Computed values

crystal; space group; method; remark; result
CsMnH3; R-3m; r2SCAN+rVV10; -; "maximum on-site magnetic moment 3.10 μ_B; volume magnetization μ0M 0.53 T; absolute value of the spin polarization at EF 65 %; magnetic energy difference ΔE = E_other − EFM (lowest-energy other order) 4 meV per magnetic atom"
NiPt3; I4/mmm; GGA-PBEsol; -; "maximum on-site magnetic moment 0.55 μ_B; volume magnetization μ0M 0.22 T; absolute value of the spin polarization at EF 29 %; magnetic energy difference ΔE = E_other − EFM (lowest-energy other order) 10 meV per magnetic atom"
monoclinic Fe3CrO6 (iron chromium oxide); Cc, No. 9; r2SCAN+U; -; "maximum on-site magnetic moment 3.86 μ_B; volume magnetization μ0M 0.00 T; magnetic energy difference ΔE = E_other − EFM (lowest-energy other order) -165.2 meV per magnetic atom"
orthorhombic Ra2CrWO6 (radium chromium tungsten oxide); Cmc2_1, No. 36; r2SCAN+U+rVV10; -; "maximum on-site magnetic moment 2.35 μ_B; volume magnetization μ0M 0.00 T; magnetic energy difference ΔE = E_other − EFM (lowest-energy other order) -8 meV per magnetic atom"
cubic TlNiCl3 (thallium nickel chloride); Pm-3m, No. 221; r2SCAN+U+rVV10; -; "maximum on-site magnetic moment 1.63 μ_B; volume magnetization μ0M 0.00 T; magnetic energy difference ΔE = E_other − EFM (lowest-energy other order) -139 meV per magnetic atom"
monoclinic ordered Cs0.5Rb0.5CrBr3; Pc, No. 7; r2SCAN+rVV10; -; "maximum on-site magnetic moment 3.52 μ_B; volume magnetization μ0M 0.00 T; magnetic energy difference ΔE = E_other − EFM (lowest-energy other order) -2.4 meV per magnetic atom"
cubic U3Ni3Sb4 (uranium nickel antimonide); I-43d, No. 220; GGA-PBE; -; "maximum on-site magnetic moment 1.90 μ_B; volume magnetization μ0M 0.34 T; absolute value of the spin polarization at EF 100 %; magnetic energy difference ΔE = E_other − EFM (lowest-energy other order) 23 meV per magnetic atom"
orthorhombic Cr2F7 (chromium fluoride); Imma, No. 74; r2SCAN+U; -; "maximum on-site magnetic moment 2.39 μ_B; volume magnetization μ0M 0.19 T; magnetic energy difference ΔE = E_other − EFM (lowest-energy other order) -9 meV per magnetic atom"
orthorhombic Gd-Pt-Au compound GdPtAu; Pnma, No. 62; r²SCAN; the magnetic order is undecided; "maximum on-site magnetic moment 7.04 μ_B; volume magnetization μ0M 0.00 T; absolute value of the spin polarization at EF 0.0 %; magnetic energy difference ΔE = E_other − EFM (lowest-energy other order) -3 meV per magnetic atom"
rhombohedral V3SnN (vanadium tin nitride); R-3c, No. 167; r²SCAN; -; "maximum on-site magnetic moment 1.44 μ_B; volume magnetization μ0M 0.00 T; absolute value of the spin polarization at EF 0.0 %; magnetic energy difference ΔE = E_other − EFM (lowest-energy other order) -89.3 meV per magnetic atom"
Cr2IrB2; Cmmm; r²SCAN; -; "maximum on-site magnetic moment 2.02 μ_B; volume magnetization μ0M 0.00 T; absolute value of the spin polarization at EF 0.0 %; magnetic energy difference ΔE = E_other − EFM (lowest-energy other order) -64 meV per magnetic atom"
orthorhombic FeRuO4 (iron ruthenium oxide); Cmmm, No. 65; r2SCAN+U; -; "maximum on-site magnetic moment 3.87 μ_B; volume magnetization μ0M 0.39 T; absolute value of the spin polarization at EF 9 %"
tetragonal RbCo2F6 (rubidium cobalt fluoride); P4/nmm, No. 129; r2SCAN+U; -; "maximum on-site magnetic moment 3.07 μ_B; volume magnetization μ0M 0.09 T; magnetic energy difference ΔE = E_other − EFM (lowest-energy other order) -85 meV per magnetic atom"
orthorhombic VKO2F; Pmm2, No. 25; r²SCAN; -; "maximum on-site magnetic moment 0.65 μ_B; volume magnetization μ0M 0.00 T; magnetic energy difference ΔE = E_other − EFM (lowest-energy other order) -25 meV per magnetic atom"
Sr2CuSbO6; P-1; r²SCAN; -; "maximum on-site magnetic moment 0.99 μ_B; volume magnetization μ0M 0.00 T; magnetic energy difference ΔE = E_other − EFM (lowest-energy other order) -54 meV per magnetic atom"
rhombohedral CeLaTeF4; R3m, No. 160; r2SCAN+U; the magnetic order is undecided; "maximum on-site magnetic moment 0.95 μ_B; volume magnetization μ0M 0.09 T; magnetic energy difference ΔE = E_other − EFM (lowest-energy other order) 0.0 meV per magnetic atom"